Calculated properties

| Crystal | System | Method | Remark | Bader charge of S (ground state) [e] | Bader charge of S (with the core hole, counting its charge) [e] |
|---|---|---|---|---|---|
| bare zinc-blende ZnS(110) | surface S atom (bonded to 3 O of the adsorbate; 1.1 Å above the adsorbate-free surface's top heavy atom) beside reacted O3 (split into 3 × O (on S and Zn)), coverage 0.82 per nm² | r2SCAN on r2SCAN+rVV10 geometries | other products may be lower | 2.47 | 1.97 |